Simulation summary

With r2SCAN+rVV10, we obtain for triclinic AlKH4P4O14 (P-1) a specific heat at constant volume at 298 K of 0.784 kJ/(kg K).

With r2SCAN+rVV10, we obtain for monoclinic OsY4Br4 (C2/c) (at T = 600 K) a lattice thermal conductivity of 0.93 W/m·K, a monoisotopic lattice thermal conductivity of 0.93 W/m·K, a κph with boundary scattering for 100 nm grains of 0.79 W/m·K, a lattice thermal diffusivity (D_lat) of 0.64 mm²/s, a constant-volume volumetric heat capacity ρc_v of 1.45 MJ/(m³ K) and an anharmonic phonon linewidth as a percentage of phonon frequency (weighted by heat capacity) of 4.1.

Calculations on orthorhombic Pt3MnO6 (Cmmm) (at T = 300 K) with r2SCAN+U yield a frequency at which the normalised accumulated lattice thermal conductivity reaches 50% of 66 1/cm and a frequency at which the normalised accumulated lattice thermal conductivity reaches 90% of 175 1/cm.

Calculations on CsHoCoSe3 (Cmcm) (at 600 K) with r2SCAN+rVV10 yield a frequency at which the normalised accumulated lattice thermal conductivity for 100 nm crystallites reaches 50% of 45 1/cm and a frequency at which the normalised accumulated lattice thermal conductivity for 100 nm crystallites reaches 90% of 107 1/cm.

Calculations on electron transport in monoclinic sodium orthoantimonate (P2/c) with HSE06 + SOC yield an absolute Seebeck coefficient S(T = 900 K) at doping level N = 1e+18 cm⁻³ of -520 μV/K, an absolute Seebeck coefficient S(T = 900 K) at doping level N = 1e+19 cm⁻³ of -324 μV/K and an absolute Seebeck coefficient S(T = 900 K) at doping level N = 1e+20 cm⁻³ of -145 μV/K.

With r2SCAN, we obtain for rhombohedral AgY2F7 (R-3m) a 1D u_rms(Ag) at 0 K of 0.047 Å, a 1D u_rms(Y) at 0 K of 0.037 Å and a 1D u_rms(F) at 0 K of 0.068 Å.

With r2SCAN, we obtain for rhombohedral thorium nitride fluoride (R-3m) (at T = 300 K) an a-axis lattice thermal conductivity of a single 100 nm grain of 6.6 W/m·K, a κL along b in a single 100 nm grain of 6.6 W/m·K and a lattice thermal conductivity κL of an individual 100 nm crystallite along the c axis of 2.9 W/m·K.

With r2SCAN+U+rVV10, we obtain for hexagonal Fe2Cs3Br9 (P6_3/mmc) a 1D u_rms(Cs) at 298 K of 0.165 Å, a 1D u_rms(Fe) at 298 K of 0.139 Å and a 1D u_rms(Br) at 298 K of 0.153 Å.

With HSE06 + SOC, we obtain for electron transport in orthorhombic AgK2Sb (Cmcm) an absolute Seebeck coefficient S(T = 300 K) at doping level N = 1e+18 cm⁻³ of -402 μV/K, an absolute Seebeck coefficient S(T = 300 K) at doping level N = 1e+19 cm⁻³ of -211 μV/K, an absolute Seebeck coefficient S(T = 300 K) at doping level N = 1e+20 cm⁻³ of -69 μV/K and an absolute Seebeck coefficient S(T = 300 K) at doping level N = 1e+21 cm⁻³ of -44 μV/K.

With HSE06 + SOC, we obtain for holes in Cu2ZnSnS4 (P-42c) an absolute Seebeck coefficient S(T = 900 K) at doping level N = 1e+18 cm⁻³ of 727 μV/K, an absolute Seebeck coefficient S(T = 900 K) at doping level N = 1e+19 cm⁻³ of 530 μV/K, an absolute Seebeck coefficient S(T = 900 K) at doping level N = 1e+20 cm⁻³ of 334 μV/K and an absolute Seebeck coefficient S(T = 900 K) at doping level N = 1e+21 cm⁻³ of 150 μV/K.

With r2SCAN+rVV10, we obtain for orthorhombic gallium(II) bromide (Pnna) a V/N of 30.6 Å³/atom.

Calculations on hexagonal W2SeS3 (P-6m2) with r2SCAN and r2SCAN+rVV10 (remark: signs depend on the cell's orientation) yield an optical-phonon contribution to the Pockels tensor element r22 of 0.01 pm/V.

Calculations on O′3-type Co2Na3SbO6 with r2SCAN+U yield a lattice vibrational free energy at 50 K of 60 meV atom⁻¹, a lattice vibrational free energy at 100 K of 59 meV atom⁻¹, a lattice vibrational free energy at 200 K of 50 meV atom⁻¹, a lattice vibrational free energy at 298 K of 34 meV atom⁻¹, a lattice vibrational free energy at 600 K of -54 meV atom⁻¹ and a lattice vibrational free energy at 1000 K of -227 meV atom⁻¹.

With r2SCAN, we obtain for BaZn3(BO3)2F2 (P-3) a 1D u_rms(Ba) at 298 K of 0.097 Å, a 1D u_rms(Zn) at 298 K of 0.084 Å, a 1D u_rms(B) at 298 K of 0.078 Å, a 1D u_rms(O) at 298 K of 0.091 Å and a 1D u_rms(F) at 298 K of 0.117 Å.

Calculations on rhombohedral TiZrN2 (R-3m) with r2SCAN yield an αV/3 at 1000 K of 9.4 ppm/°C and an αV/3 at 1300 K of 9.5 ppm/°C.

Calculations on tetragonal Cd3Hg2SeS4 (I-4m2) with r2SCAN+rVV10 and r2SCAN yield a largest longitudinal component of the piezoelectric stress tensor in any direction of 0.41 C/m2, a maximum d33 over all directions of 10.4 pC/N, a largest shear component of the piezoelectric strain tensor of 18.5 pC/N, a magnitude of the hydrostatic piezoelectric strain constant of 0.0 pC/N, a maximum longitudinal g coefficient of 81.0 mV m/N and a largest electromechanical coupling k_t² of 1.6 %.

Calculations on tetragonal Sn2PtFeNb2 (I-42d) with r2SCAN yield a largest longitudinal component of the piezoelectric stress tensor in any direction of 2.00 C/m2, a maximum d33 over all directions of 15.0 pC/N, a largest shear component of the piezoelectric strain tensor of 34.6 pC/N, a magnitude of the hydrostatic piezoelectric strain constant of 0.0 pC/N, a maximum longitudinal g coefficient of 39.4 mV m/N and a largest electromechanical coupling k_t² of 4.4 %.

Calculations on tetragonal MgCu2GeSe4 (I-42m) with r2SCAN yield an average on-site force constant of Cu of 63 N/m, an average on-site force constant of Mg of 88 N/m, an average on-site force constant of Ge of 190 N/m and an average on-site force constant of Se of 132 N/m.

With r2SCAN, we obtain for monoclinic Ti3Sr2O8 (C2/m) a percentage lattice strain Δa/a at 1% volume dilatation of 0.46, a Δb/b (%) per 1% ΔV/V of 0.33 and a Δc/c0 in percent at a ΔV/V0 of 1% of 0.23.

With r2SCAN + SOC, we obtain for p-type carriers in monoclinic ScAuBaSe3 (P2_1/m) (remark: The undoped crystal's own electrons and holes change the coefficient by 10 μV/K or more up to 10¹⁹ per cm³ at 600 K and up to 10²⁰ at 900 K, and the second set's often at heavier doping and lower temperature too. Those values, of which some even have their sign reversed, hang on the gap, and on giving electrons and holes the same relaxation time. r2SCAN usually makes a gap too narrow. HSE06 gives these bands a gap of 0.87 eV) an absolute Seebeck coefficient S(T = 900 K) at doping level N = 1e+18 cm⁻³ of -53 μV/K, an absolute Seebeck coefficient S(T = 900 K) at doping level N = 1e+19 cm⁻³ of 89 μV/K, an absolute Seebeck coefficient S(T = 900 K) at doping level N = 1e+20 cm⁻³ of 210 μV/K and an absolute Seebeck coefficient S(T = 900 K) at doping level N = 1e+21 cm⁻³ of 58 μV/K.

Calculations on electrons in Ba2ZrS4 (I4/mmm) with r2SCAN + SOC (remark: The undoped crystal's own electrons and holes change the coefficient by 10 μV/K or more up to 10¹⁸ per cm³ at 900 K, and the second set's often at heavier doping and lower temperature too. Those values hang on the gap, and on giving electrons and holes the same relaxation time. r2SCAN usually makes a gap too narrow. HSE06 gives these bands a gap of 1.35 eV) yield an absolute Seebeck coefficient S(T = 900 K) at doping level N = 1e+18 cm⁻³ of -457 μV/K, an absolute Seebeck coefficient S(T = 900 K) at doping level N = 1e+19 cm⁻³ of -348 μV/K and an absolute Seebeck coefficient S(T = 900 K) at doping level N = 1e+20 cm⁻³ of -155 μV/K.

Calculations on tetragonal SnBa4As4 (P4_2/nmc) with r2SCAN+rVV10 (remark: without LO-TO splitting) yield an ω_max(Γ) of 215 1/cm.

Calculations on orthorhombic GaNaK2As2 (Ibam) (at T = 300 K) with r2SCAN+rVV10 yield a κ_lat (a axis) of 2.0 W/m·K, a κ_lat (b axis) of 1.2 W/m·K and a κL along c of 2.7 W/m·K.

With r2SCAN, we obtain for D023 TiAl3 (I4/mmm) an ωp of 4.0 eV, an RMS Fermi speed of 0.54 ×10⁶ m/s, a density of states at the Fermi level for both spins of 0.31 per eV per atom, an electron-phonon coupling strength of 0.15, a transport EPC parameter of 0.17 and a phonon energy at which the cumulative transport electron-phonon coupling reaches half its total of 32 meV.

With r2SCAN, we obtain for rhombohedral Al4Zr2C5 (R-3m) an rms displacement of Zr along c at 298 K of 0.055 Å, a root mean square atomic displacement (Zr, ⊥ c, 298 K) of 0.053 Å, an rms displacement of Al along c at 298 K of 0.061 Å, a root mean square atomic displacement (Al, ⊥ c, 298 K) of 0.063 Å, an rms displacement of C along c at 298 K of 0.061 Å and a root mean square atomic displacement (C, ⊥ c, 298 K) of 0.061 Å.

Calculations on monoclinic CsC4O3SF9 (P2_1) with r2SCAN+rVV10 yield a centroid of the Cs-projected phonon DOS of 66 1/cm, a centroid of the C-projected phonon DOS of 977 1/cm, a centroid of the O-projected phonon DOS of 491 1/cm, a centroid of the S-projected phonon DOS of 664 1/cm and a centroid of the F-projected phonon DOS of 383 1/cm.

Calculations on holes in AgAuTe4 (P2/c) with r2SCAN + SOC (remark: The undoped crystal's own electrons and holes change the coefficient by 10 μV/K or more up to 10²⁰ per cm³ at 300 K, up to 10²⁰ at 600 K and up to 10²⁰ at 900 K, and the second set's often at heavier doping and lower temperature too. Those values, of which some even have their sign reversed, hang on the overlap, and on giving electrons and holes the same relaxation time. r2SCAN can close a real gap. HSE06 gives these bands a gap of 0.05 eV) yield an absolute Seebeck coefficient S(T = 300 K) at doping level N = 1e+18 cm⁻³ of 5 μV/K, an absolute Seebeck coefficient S(T = 300 K) at doping level N = 1e+19 cm⁻³ of 15 μV/K, an absolute Seebeck coefficient S(T = 300 K) at doping level N = 1e+20 cm⁻³ of 70 μV/K and an absolute Seebeck coefficient S(T = 300 K) at doping level N = 1e+21 cm⁻³ of 34 μV/K.

Calculations on electron transport in monoclinic Sc2GeO5 (C2/c) with HSE06 + SOC yield a maximum power factor per unit relaxation time (PF/τ) at 300 K of 4.1 ×10¹⁰ W/(m K² s), a maximum power factor per unit relaxation time (PF/τ) at 600 K of 9.5 ×10¹⁰ W/(m K² s) and a maximum power factor per unit relaxation time (PF/τ) at 900 K of 13 ×10¹⁰ W/(m K² s).

Calculations on electron transport in orthorhombic SnZnAg2Te2S2 (Fmm2) with HSE06 + SOC yield an absolute Seebeck coefficient S(T = 600 K) at doping level N = 1e+18 cm⁻³ of -133 μV/K, an absolute Seebeck coefficient S(T = 600 K) at doping level N = 1e+19 cm⁻³ of -160 μV/K and an absolute Seebeck coefficient S(T = 600 K) at doping level N = 1e+20 cm⁻³ of -93 μV/K.

Calculations on electron transport in hexagonal NiTm2As2 (P6_3/mmc) with HSE06 yield an absolute Seebeck coefficient S(T = 900 K) at doping level N = 1e+18 cm⁻³ of -27 μV/K, an absolute Seebeck coefficient S(T = 900 K) at doping level N = 1e+19 cm⁻³ of -27 μV/K, an absolute Seebeck coefficient S(T = 900 K) at doping level N = 1e+20 cm⁻³ of -29 μV/K and an absolute Seebeck coefficient S(T = 900 K) at doping level N = 1e+21 cm⁻³ of -40 μV/K.

Calculations on Ho2O2(SO4) (C2/c) with r2SCAN yield a V/N of 11.5 Å³/atom.

With r2SCAN, we obtain for rhombohedral TlBe2BO3F2 (R32) a maximum phonon frequency of 1412 1/cm, a frequency of the highest longitudinal optical (LO) mode at the Γ point of 1384 1/cm, an average phonon wavenumber of 512 1/cm, a Debye temperature from the mean phonon frequency of 982 K, a maximum phonon gap width Δω_max of 236 1/cm and a phonon zero-point energy EZP of 95.2 meV atom⁻¹.